Computed values

* intermediate of the gas-phase ligand exchange YCp3 + AlH3 → YHCp2 + AlH2Cp, singlet spin state, old bonds retained alongside the new: PBE0-D3(BJ)//ωB97X-D3(BJ) (remark: not checked against measurements) relative enthalpy at 298 K (vs. separated reactants) -98.0 kJ/mol
* ferroelectric orthorhombic hafnium dioxide, substitutional tungsten impurity at the hafnium site (W_Hf), charge +1, spin 1/2, about C1 symmetry, nucleus: O with 1 W at 2.01 Å and 3 Hf at 2.15 to 2.36 Å, 2.01 Å from the atom with the most spin: r²SCAN on HSE06 geometries (remark: the electron may be partly the host's own; in a test radical the isotropic part was over 25% off the all-electron value) isotropic ¹⁷O hyperfine constant A_iso -0.96 MHz, ¹⁷O anisotropic hfi parameter (A∥ − a)/2 -3.91 MHz
* GaN(10-10), with one OH on each top Ga and one H on each top N, after adsorbing 4.1 HCl per nm², 0.99 nm² cell: RPBE//r²SCAN+rVV10 (remark: a rebuilt layer, which a real surface needn't reach) E_vac(modified) − E_vac(unmodified), each relative to the potential deep in the slab 1.35 eV
* the aqueous cleavage of the Si-Ge bond of Si(OH)3-Ge(GeH3)3 (a cluster model of SiGe) by water, 3 further explicit waters, in pure water, an alternative to the lowest path found, associative path: LC-ωPBE-D3(BJ)/SMD//B3LYP-D4 (remark: this method missed its lab check; ωB97M-V's barriers for Ge and SiGe are far above those from measured etch rates) activation free energy at 25 °C (largest rise from the reactants or any earlier minimum) 85.2 kJ/mol
* a-InGaO (In:Ga = 1:2), O atom (bonded to 1 In and 2 Ga; 3.28 Å from the defect) at an O vacancy holding one H (charge +1; as H on metal; the missing O was bonded to 3 In and 1 Ga; nearest metals Ga at 1.9 Å, In at 2.1 Å, In at 2.3 Å, In at 2.7 Å and In at 3.6 Å): HSE06 on r²SCAN geometries (remark: such values missed their lab check; a learned potential made the glass) electric quadrupole coupling constant C_Q of the O-17 nucleus 4.44 MHz
* MoN (Pnma), F migration by the interstitial mechanism, at the highest saddle for diffusion along [010], F next to 2 Mo and 2 N: r2SCAN ħω of F (softer of two modes perpendicular to the path, fixed host) 57 meV, higher vibrational energy ħω of F perpendicular to the migration path (host atoms fixed) 96 meV
* Co in place of Al at the RuAl(110) / TaN(0001) (WC-type, Ta-terminated) coincidence interface, substitutional at the Al site under greatest compression, 1.51 nm² per solute, 6:10 supercell matching, rotation 24.7°, in-plane strain in TaN of 1.6% and -0.5%: r2SCAN (remark: not checked against measurements; an idealized interface, with no sites tried inside the TaN) E_seg vs. substitutional solute in bulk RuAl (E_seg < 0: segregation favored) 0.03 eV
* a-InZnO (In:Zn = 1:2), Zn atom (neighbours O at 2.00, 2.03, 2.13, 2.18 and 2.23 Å; nearest metal Zn at 2.59 Å; 1.83 Å from the defect) at an O vacancy with one H 2.7 Å away (charge 0; as H on metal; the missing O was bonded to 1 In and 3 Zn; the metals nearest to the vacant site are Zn at 1.8 Å, Zn at 1.9 Å, Zn at 1.9 Å, In at 2.6 Å and In at 2.9 Å): r2SCAN (remark: not checked against measurements; a learned potential made the glass; it may ionize in a larger cell; the isotropic part lacks core polarization; this form is never the stable one in HSE06) ⁶⁷Zn isotropic hyperfine parameter A_iso 28.1 MHz, principal value of A(⁶⁷Zn) with the smallest magnitude 23.1 MHz, intermediate-magnitude principal value of the ⁶⁷Zn hyperfine tensor 26.7 MHz, principal value of A(⁶⁷Zn) with the largest magnitude 34.6 MHz
* the reaction SiClF2* → SiClF* + F* on Mo/Si-terminated tetragonal MoSi2(110): r²SCAN+rVV10//rev-vdW-DF2 (remark: not checked against measurements) ΔE of reaction with adsorbates at infinite separation 0.62 eV
* zinc-blende GaP (F-43m), Mn on Ga's site, charge 0, spin 2, about C3v symmetry, nucleus: Mn with 4 P at 2.40 to 2.42 Å, part of the defect and with the most spin: PBEsol on HSE06 geometries (remark: transition-metal guests' couplings missed their lab check; the orbital term is left out, and may be large) A_iso(⁵⁵Mn) -56.3 MHz, ⁵⁵Mn anisotropic hyperfine coupling b (A∥ = a + 2b) -8.74 MHz
* Al3Pd2 (#164), defect pair of an aluminum-site vacancy and the oxygen interstitial (V_Al–O_i), V_Al at Wyckoff 2d: RPBE + defect scattering theory (remark: not checked against measurements; only metastable, as the same atoms are lower as a pair) Tr(Δρ_0)/(3c) (c → 0) 26.1 μΩ cm per at.%
* Ge(110):H (1 H per top Ge), etch step (*Ge)GeF3 → *GeF + GeF2(g) (GeF2 leaving; once the site has reacted with 2 HF), 1.36 nm² surface cell: r²SCAN+rVV10 zero-point contribution to the activation barrier -0.04 eV
* MgAl2O4 in non-crystalline form, reaction Al-O + HF → Al-F + H-O of one molecule with one Al-O bond, at one 1.76 Å bond picked for a low transition state, with the attacked Al bonded to 4 O, and the leaving O to 2 Al and 1 Mg at angles of 109° and 151° to the bond, with the molecule beside it, before it reacts: r²SCAN+rVV10 (remark: a learned potential made the glass; other bonds change too) partial charge of the attacked aluminum from Bader analysis 2.48 e, Bader effective charge of the departing O atom -1.62 e, net Bader charge on the reacting molecule's F -0.82 e, Bader charge on the transferred H atom 0.72 e
* the gas-phase dissociative ionization e⁻ + AsCl2(OiPr) → AsCl(OiPr)⁺ + Cl + 2 e⁻: r²SCAN-D4//ωB97X-D3(BJ) (remark: not checked against measurements) thermodynamic threshold (T = 0 K) 10.91 eV
* β-Si3N4(0001) with OH and NH coverages of 6.0 and 6.0 nm⁻², band of the antisymmetric C-H stretch of CH3 bonded to Si (6 modes per cell) at the reacting site after the step O-H* + SiMe3(NMe2) → O-SiMe3* + HNMe2, cell area 1.5 nm²: r²SCAN+rVV10 (remark: such values missed their lab check in r2SCAN+rVV10; the product may have lower forms) intensity-weighted average harmonic wavenumber 3089 cm-1, Morse estimate of the anharmonic vibrational wave number 2962 cm-1, harmonic band position after H → D exchange 2283 cm-1
* tetragonal P4mm PbTiO3(001) ferroelectric capacitor with Au(001) electrodes under short-circuit boundary conditions, 17-cation-plane film with PbO termination, fcc Au electrodes coherently strained to the film, sharp interfaces, single domain: LDA on r²SCAN+rVV10 geometries (remark: the same calculation in r2SCAN+rVV10 missed its lab check; the electrode is strained by up to 5.7%; a band edge may be pinned at the Fermi level; includes any change in the interface's bonding) ferroelectric modulation of the electron barrier height (polarisation away from minus towards the electrode) 1.01 eV
* elementary step IrF6* → IrF5* + F* on CO-covered Ir(111) with 5.8 preadsorbed CO per nm², surface cell area 1.03 nm²: RPBE//rev-vdW-DF2 (remark: it binds differently on the clean surface) change in apparent activation energy relative to the clean surface, both measured from the gas phase 0.63 eV
* 4H-carborundum, defect pair of the hydrogen interstitial and a substitutional vanadium impurity at the silicon site, 4H polytype, charge +1, spin 1/2, on the quasi-cubic site of Si, about C1 symmetry, nucleus: V with 1 H at 1.85 Å, 4 C at 1.89 to 2.19 Å and 3 Si at 2.55 to 2.62 Å, part of the defect and with the most spin: HSE06 integrated spin magnetization in the atom's Voronoi volume 0.948 electrons, net s-electron spin within the atom's projector augmented-wave sphere 0.007 electrons, site-projected net spin of p character (PAW sphere) 0.001 electrons, d-orbital spin population in the atom's PAW sphere 0.939 electrons
* a free-standing (001) film of 6 cation layers cut from polar orthorhombic (Pca21) ZrO2, polar axis c, 1×2 cell, with 2 × (OH⁻ added on the positive face and H⁺ added on the negative face), doped with 1 Y for Zr and 1 interstitial H per 53 Å² cell, dopants in the outermost cation layer at the polarization's positive face: LDA on r²SCAN+rVV10 geometries (remark: not checked against measurements; includes a lasting rearrangement of the host; sensitive to the arrangement of H) dopant-induced shift in the vacuum-level step ΔE_vac (P+ surface minus P− surface) -0.51 eV
* clean (110) surface of tungsten, C atom (in C8H13Pt; bonded to H and 2 C, and to 2 W of the surface; one of 2 alike) of reacted Pt(MeCp)Me3 (split into C8H13Pt (on W) and CH3 (on W)), adsorbed at an areal density of 0.88/nm²: PBEsol ΔSCF on r²SCAN+rVV10 geometries (remark: not checked against measurements; other products may be lower) core-level C 1s binding-energy shift (relative to C bonded to H, 2 C and Pt in gaseous Pt(MeCp)Me3, a mean over 4 such atoms, after adding the adsorbate-free surface's work function) -0.84 eV
* gallium monoarsenide, defect pair of an arsenic-site vacancy and a substitutional silicon impurity at the arsenic site (V_As–Si_As), total magnetization (μB): 1 for q = -1, 0 for q = -2, metastable minimum for q = -1: HISS + one-dimensional multiphonon theory with HSE06 coupling (remark: one charge is never the lowest (negative U); the pair isn't bound at some charges; one vibration describes it poorly; such values missed their lab check badly, and real capture can be far faster) direct nonradiative multiphonon electron capture cross section at T = 300 K, initial charge state -1 3.4e-15 cm²
* α-cristobalite SiO2(101) surface with 4.9 single silanol groups per nm², C atom (in a molecule with no bond to the surface; bonded to 3 H and N; one of 8 alike) of intact adsorbed Zr(NMe2)4, adsorbed at an areal density of 0.61/nm²: r²SCAN ΔSCF on r²SCAN+rVV10 geometries (remark: not checked against measurements; at best metastable, as a reacted form is lower) C 1s chemical shift relative to C bonded to 3 H and N in gaseous tetrakis(dimethylamido)zirconium, averaged over 8 such atoms 0.39 eV, initial-state part of the C 1s shift (relative to C bonded to 3 H and N in gaseous Zr(NMe2)4, a mean over 8 such atoms) 1.05 eV, final-state (screening) component of the C 1s core-level shift relative to C bonded to 3 H and one N neighbour in gaseous tetrakis(dimethylamido)zirconium, averaged over 8 such atoms -0.66 eV
* gaseous SnI2, name: tin diiodide: G0W0@ωB97X-D3(BJ)//ωB97X-D3(BJ) vertical ionization energy from occupied level 1 (counted from the HOMO, degenerate levels as one) 9.1 eV
* diamond cubic Si (Fd-3m), interstitial Cu, neutral, 1 unpaired electron, 1e20 defects/cm³: PBEsol (partly with r²SCAN force constants) + T-matrix and Boltzmann transport (remark: the same calculation in r2SCAN missed its lab check; leaves out scattering by the defect's spin or reorientation; sensitive to a small gap between the defect's levels) κ_lat at 300 K with defect-induced IFC changes alone (defect mass set to zero) 95.5 W/(m K)